DFT results

beta-silicon carbide, V(Si)–P(Si), 3C polytype, charge 0, spin 3/2, about Cs symmetry, nucleus: Si with 4 C at 1.83 to 1.92 Å, 4.91 Å from the atom with the most spin, mean of 2 alike
functional: PBEsol on HSE06 geometries
remark: the isotropic part lacks core polarization
²⁹Si isotropic hyperfine coupling constant: 7.35 MHz
anisotropic HF interaction constant b for ²⁹Si (defined by A∥ = a + 2b): -0.19 MHz

diamond cubic Si (space group Fd-3m), Se on Si's site next to interstitial Cl, charge 0, spin 1/2, about Cs symmetry, nucleus: Si with 3 Si at 2.34 to 2.35 Å and 1 Se at 2.41 Å, 4.15 Å from the atom with the most spin
functional: hybrid DFT (HSE06)
remark: probably depends on the cell's size; sensitive to the k-mesh; the isotropic part lacks core polarization
²⁹Si isotropic hyperfine coupling constant: -5.05 MHz
anisotropic HF interaction constant b for ²⁹Si (defined by A∥ = a + 2b): -5.72 MHz

β-silicon nitride (space group #176), Os(Si), charge +1, spin 1/2, about Cs symmetry, nucleus: Si with 4 N at 1.71 to 1.75 Å, 3.06 Å from the atom with the most spin, mean of 2 alike
functional: DD-PBE0 on HSE06 geometries
remark: the isotropic part lacks core polarization
²⁹Si isotropic hyperfine coupling constant: 4.70 MHz
anisotropic HF interaction constant b for ²⁹Si (defined by A∥ = a + 2b): -0.47 MHz

zircon-type hafnium silicate, V(Hf)–Si(Hf), charge 0, spin 1, about C1 symmetry, nucleus: Si with 4 O at 1.60 to 1.70 Å, 4.42 Å from the atom with the most spin
functional: r2SCAN on HSE06 geometries
remark: the isotropic part lacks core polarization
²⁹Si isotropic hyperfine coupling constant: 16.9 MHz
anisotropic HF interaction constant b for ²⁹Si (defined by A∥ = a + 2b): -0.47 MHz

zinc-blende SiGe (space group F-43m), P on Ge's site next to interstitial O, an ordered alloy, charge 0, spin 1/2, about Cs symmetry, nucleus: Si with 4 Ge at 2.40 to 2.41 Å, 5.98 Å from the atom with the most spin, mean of 2 alike
functional: hybrid DFT (HSE06)
remark: this charge is never the stable one; probably depends on the cell's size; sensitive to the k-mesh; the isotropic part lacks core polarization
²⁹Si isotropic hyperfine coupling constant: -29.1 MHz
anisotropic HF interaction constant b for ²⁹Si (defined by A∥ = a + 2b): -1.17 MHz

alpha-quartz silica (space group #154), Hf(Si)–C(Si), charge +1, spin 1/2, about C1 symmetry, nucleus: Si with 4 O at 1.60 to 1.62 Å, 3.38 Å from the atom with the most spin
functional: r2SCAN on HSE06 geometries
remark: the isotropic part lacks core polarization
²⁹Si isotropic hyperfine coupling constant: 1.74 MHz
anisotropic HF interaction constant b for ²⁹Si (defined by A∥ = a + 2b): -0.57 MHz